At the MS2 level, L10 CuNi (remark: doubtful) shows a near-Fermi-level density of states (DOS, window half-width ≈ 0.2 eV) of 1.000 states/eV per atom. At the r2SCAN+D3(BJ) level, hcp cadmium metal shows a near-Fermi-level density of states (DOS, window half-width ≈ 0.2 eV) of 0.204 states/eV per atom and a mean carrier speed at the Fermi energy of 15.03 10⁵ m/s.